Computed values

conversion of the ring species cyclo[CCH(O)CHCHCH]* to cyclo[C(O)CCHCHCH]* with release of H* onto Cu(111) by RPBE//rev-vdW-DF2 -> activation barrier from the adsorbed reactant 0.50 eV